Calculated properties

1. Si2N2O, (110) film, about 9 Å thick: LAK conduction band minimum below the vacuum level 2.67 eV
2. trigonal ordered Mg0.5Zn0.5O(11-20) slab [No. 156], 9.8 Å film: WC conduction band minimum below the vacuum level 3.69 eV
3. orthorhombic ZnGeN2 [Pna21], (100) surface, 5.4 Å film: HSE06@PBE conduction band minimum below the vacuum level 3.92 eV
4. aragonite-type PbCO3(001) slab, 17.1 Å film: SCAN conduction band minimum below the vacuum level 2.64 eV
5. rhombohedral Pt3 S5 Se1 [No. 146], 2D sheet, 1 layer: optB88-vdW (remark: doubtful) conduction band minimum below the vacuum level 4.76 eV
6. 4H-GaSe, 2D sheet, 2 layers: r²SCAN+D3(BJ)-ATM conduction band minimum below the vacuum level 3.65 eV; vs expt.: GaSe (phase not stated): electron affinity = 3.35 eV
7. Mo1 S2, neutral S-on-Mo antisite defect in a sheet, 36-atom cell: AM05 conduction band minimum below the vacuum level 4.89 eV
8. rhombohedral Al1 As1 Ga1 N1(11-20) slab [No. 160], 5.3 Å film: revPBE conduction band minimum below the vacuum level 4.07 eV
9. monoclinic ordered NbAs0.5P0.5(010) slab [No. 7], 14.3 Å film: HSEsol (remark: doubtful: the step to a band edge, which was taken from another method's bands, may not hold here) conduction band minimum below the vacuum level 3.94 eV
10. Hf1 S2, 2D sheet: DFT-HSE06 conduction band minimum below the vacuum level 5.62 eV
11. trigonal Al3 As3 In3 P2 Sb1(10-10) slab [No. 157], 6.2 Å film: DFT-r2SCAN conduction band minimum below the vacuum level 4.30 eV
12. Rb2CaH4, (001) film, about 15 Å thick: DFT-HSE06 conduction band minimum below the vacuum level 0.72 eV
13. ZrGeO4 [I-4m2], (100) surface, 5.7 Å film: DFT-HSE06 conduction band minimum below the vacuum level 3.19 eV
14. rhombohedral ordered Sn0.25Si0.75(11-20) slab [No. 160], 4.1 Å film, hydrogen-capped: DFT-r2SCAN conduction band minimum below the vacuum level 2.98 eV
15. monoclinic Cl2 N2 Ti1 Zr1 [No. 10], 2D sheet, 1 layer: LDA+U conduction band minimum below the vacuum level 5.70 eV
16. monoclinic ordered PbSe0.8Te0.2(110) slab [No. 12], 8.2 Å film: DFT-PBE conduction band minimum below the vacuum level 3.65 eV
17. monoclinic Co1 In2 Na3 O6(010) slab [No. 12], 4.7 Å film: DFT (LDA) conduction band minimum below the vacuum level 3.57 eV
18. S3 Sb2, 2D sheet: DFT-PBE conduction band minimum below the vacuum level 4.27 eV
19. 1T-HfSe2 [No. 164], 2D sheet, 2 layers: revPBE conduction band minimum below the vacuum level 4.97 eV
20. BiSbSeTe2 [P21/m], sheet, 1 layer: DFT-HSE06 conduction band minimum below the vacuum level 4.23 eV
21. S2 W1, neutral vacant S site in a sheet, 36-atom cell: DFT-PBEsol conduction band minimum below the vacuum level 4.42 eV
22. Mg6SeTe5 [P-3m1], (10-10) surface, 10.7 Å film: DFT-PBEsol conduction band minimum below the vacuum level 4.72 eV
23. monoclinic Bi3 Sb1 Te6 [No. 8], 2D sheet, 1 layer: HSE06@PBE conduction band minimum below the vacuum level 4.08 eV
24. As2Se3 [P21/c], sheet, 3 layers: PBE+D3(BJ) conduction band minimum below the vacuum level 4.01 eV
25. γ-In2S3 [No. 164], 2D sheet, 3 layers: HSE06@PBE conduction band minimum below the vacuum level 5.83 eV
26. monoclinic AlNbO4 [C2/m], (100) surface, 5.8 Å film: DFT-PBE conduction band minimum below the vacuum level 4.04 eV
27. orthorhombic O5 Ta2(010) slab [No. 59], 13.1 Å film: DFT-PBE conduction band minimum below the vacuum level 4.56 eV; vs expt.: O5 Ta2 (phase not stated): electron affinity = 3.3 eV
28. Bi1 Sb1 Te3, 2D sheet: PBE+D3 conduction band minimum below the vacuum level 4.43 eV
29. Br5 Cl1 Ge1 Hg1, 2D sheet: DFT-PBEsol (remark: doubtful) conduction band minimum below the vacuum level 5.32 eV
30. tetragonal ordered SrSe0.5S0.5(110) slab [No. 123], 15.5 Å film: DFT (LDA) conduction band minimum below the vacuum level 1.93 eV
31. orthorhombic La1 O1 S1(110) slab [No. 64], 10.9 Å film: DFT-PBE conduction band minimum below the vacuum level 1.90 eV
32. triclinic As2 Cu1 O8 Zn2(001) slab [No. 2], 6.3 Å film: r²SCAN+D3(BJ) conduction band minimum below the vacuum level 6.16 eV